## Cu2In intermetallic in Cmcm, orthorhombic, +0.5% biaxial strain parallel to (001)
DFT (LDA) results
near-Fermi-level density of states (DOS, window half-width ≈ 0.2 eV): 0.262 states/eV per atom
strain-induced change in total energy: 0.239 meV per atom
average in-plane normal stress (+ tensile, − compressive): 0.599 GPa

## TiTa2VC2 in Pm
r2SCAN-L results
near-Fermi-level density of states (DOS, window half-width ≈ 0.2 eV): 0.396 states/eV per atom

## Mo2RuAg intermetallic in P4mm, tetragonal
r2SCAN+D3(BJ)-ATM results
near-Fermi-level density of states (DOS, window half-width ≈ 0.2 eV): 0.853 states/eV per atom
⟨vF⟩: 2.886 10⁵ m/s

## MgAlIn2 intermetallic in I-4m2, tetragonal
LAK results
near-Fermi-level density of states (DOS, window half-width ≈ 0.2 eV): 0.375 states/eV per atom
⟨vF⟩: 13.23 10⁵ m/s

## Nb6InSn intermetallic in Pm-3, cubic, -1% axial strain in the [001] direction
optB88-vdW results
near-Fermi-level density of states (DOS, window half-width ≈ 0.2 eV): 1.491 states/eV per atom

## Ga2Al2N3P in P3m1, trigonal, +1.6% biaxial strain parallel to (0001)
DFT (LDA) results
near-Fermi-level density of states (DOS, window half-width ≈ 0.2 eV): 0.043 states/eV per atom
strain-induced change in total energy: 6.155 meV per atom
average in-plane normal stress (+ tensile, − compressive): 4.804 GPa

## Sr4MgAg intermetallic in P4/mmm, tetragonal
DFT-HSE06 results
near-Fermi-level density of states (DOS, window half-width ≈ 0.2 eV): 0.919 states/eV per atom

## YPd2Ge2 (yttrium palladium germanide) in I4/mmm, tetragonal, -0.5% axial strain in the [100] direction
TPSS results
near-Fermi-level density of states (DOS, window half-width ≈ 0.2 eV): 0.519 states/eV per atom

## AgSn in P21/m
DFT-r2SCAN results
near-Fermi-level density of states (DOS, window half-width ≈ 0.2 eV): 0.344 states/eV per atom
⟨vF⟩: 9.992 10⁵ m/s

## LaIr2Zn2B in P4/mmm
AM05 results
near-Fermi-level density of states (DOS, window half-width ≈ 0.2 eV): 0.234 states/eV per atom

## SrNi2Al in R-3m
HSE12 results
near-Fermi-level density of states (DOS, window half-width ≈ 0.2 eV): 0.345 states/eV per atom
⟨vF⟩: 6.030 10⁵ m/s

## Hf2Pt2ZnHg intermetallic in C2/m, monoclinic, +1.6% biaxial strain parallel to (001)
DFT (LDA) results
near-Fermi-level density of states (DOS, window half-width ≈ 0.2 eV): 0.357 states/eV per atom
strain-induced change in total energy: 8.853 meV per atom
average in-plane normal stress (+ tensile, − compressive): 5.033 GPa

## ZrRuSn in P-62m, on the lattice of ZrRuAl
AM05 results
near-Fermi-level density of states (DOS, window half-width ≈ 0.2 eV): 0.679 states/eV per atom
spin polarization around the Fermi energy: 1.72 %
maximum site-projected spin moment: 0.078 μB

## IrAl5 intermetallic in Pmmm, orthorhombic, under biaxial strain of +2.4% in the (010) plane, other dimensions fixed
DFT-r2SCAN results
near-Fermi-level density of states (DOS, window half-width ≈ 0.2 eV): 0.345 states/eV per atom
strain-induced change in total energy: 15.40 meV per atom
average in-plane normal stress (+ tensile, − compressive): 6.482 GPa

## ZrCuAg intermetallic in I4mm, tetragonal, cell parameters taken from ZrPdAg
DFT-r2SCAN results
near-Fermi-level density of states (DOS, window half-width ≈ 0.2 eV): 0.520 states/eV per atom
⟨vF⟩: 2.270 10⁵ m/s
isotropically averaged Drude plasma energy: 1.838 eV
bulk resistivity × MFP, directional mean: 39.12 10⁻¹⁶ Ω m²
ρ0λ within the basal plane: 29.94 10⁻¹⁶ Ω m²
ρλ figure of merit for c-axis transport: 101.0 10⁻¹⁶ Ω m²

## ordered Mg0.4Cd0.6Te in R-3m, rhombohedral
DFT-r2SCAN results
near-Fermi-level density of states (DOS, window half-width ≈ 0.2 eV): 0.259 states/eV per atom

## CoGe2 (cobalt germanide) in C2/m, monoclinic
mBEEF results
near-Fermi-level density of states (DOS, window half-width ≈ 0.2 eV): 0.453 states/eV per atom

## Ti2Cr in Cmcm, -1% biaxial strain in the (001) plane
DFT-r2SCAN results
near-Fermi-level density of states (DOS, window half-width ≈ 0.2 eV): 1.245 states/eV per atom
strain-induced change in total energy: 1.834 meV per atom
average in-plane normal stress (+ tensile, − compressive): -2.235 GPa

## Hf2Nb2Ga in I4/mmm
HISS results
near-Fermi-level density of states (DOS, window half-width ≈ 0.2 eV): 0.706 states/eV per atom

## Ta2MoLi intermetallic in P4/mmm, tetragonal
DFT-r2SCAN results
near-Fermi-level density of states (DOS, window half-width ≈ 0.2 eV): 0.748 states/eV per atom
⟨vF⟩: 3.983 10⁵ m/s
isotropically averaged Drude plasma energy: 5.472 eV
free-carrier plasma energy in the ab plane: 5.626 eV
c-axis unscreened plasma energy: 5.152 eV
bulk resistivity × MFP, directional mean: 8.841 10⁻¹⁶ Ω m²

## TiIr7 intermetallic in Fm-3m, cubic
optB86b-vdW results
near-Fermi-level density of states (DOS, window half-width ≈ 0.2 eV): 0.646 states/eV per atom

## Hf2Mo intermetallic in P4/mmm, tetragonal, cell parameters taken from Ta2Mo
mBEEF results
near-Fermi-level density of states (DOS, window half-width ≈ 0.2 eV): 1.226 states/eV per atom

## CuAlBi intermetallic in P6_3mc, hexagonal
DFT-r2SCAN results
near-Fermi-level density of states (DOS, window half-width ≈ 0.2 eV): 0.372 states/eV per atom

## Sc3Cu2 intermetallic in I4/mmm, tetragonal, under 4 GPa
DFT-PBEsol results
near-Fermi-level density of states (DOS, window half-width ≈ 0.2 eV): 1.003 states/eV per atom

## TaTi3Si2Ge2 in Pmmm, orthorhombic
DFT (LDA) results
near-Fermi-level density of states (DOS, window half-width ≈ 0.2 eV): 0.619 states/eV per atom

## WNbC (tungsten niobium carbide) in P-3m1, trigonal
DFT-r2SCAN results
near-Fermi-level density of states (DOS, window half-width ≈ 0.2 eV): 0.374 states/eV per atom
isotropically averaged Drude plasma energy: 5.376 eV
free-carrier plasma energy in the ab plane: 5.319 eV
c-axis unscreened plasma energy: 5.487 eV
bulk resistivity × MFP, directional mean: 11.07 10⁻¹⁶ Ω m²
ρ0λ within the basal plane: 11.01 10⁻¹⁶ Ω m²

## ZrPtNi4 intermetallic in F-43m, cubic, under 2.5 GPa
rSCAN results
near-Fermi-level density of states (DOS, window half-width ≈ 0.2 eV): 0.934 states/eV per atom

## Zr2Si3C4Ge in I-4m2, tetragonal
DFT-PBEsol results
near-Fermi-level density of states (DOS, window half-width ≈ 0.2 eV): 0.167 states/eV per atom

## TiRh2In in Fm-3m
DFT-HSE06 results
near-Fermi-level density of states (DOS, window half-width ≈ 0.2 eV): 0.608 states/eV per atom
⟨vF⟩: 3.732 10⁵ m/s

## AlP (aluminum phosphide) in I4/m, tetragonal, under 1 GPa
DFT-PBEsol results
near-Fermi-level density of states (DOS, window half-width ≈ 0.2 eV): 0.337 states/eV per atom

## TiWSSe3 in P3m1
DFT (LDA) results
near-Fermi-level density of states (DOS, window half-width ≈ 0.2 eV): 0.342 states/eV per atom

## SrCuRuGe2 (strontium copper ruthenium germanide) in I-4m2, tetragonal
r2SCAN+rVV10 results
near-Fermi-level density of states (DOS, window half-width ≈ 0.2 eV): 0.587 states/eV per atom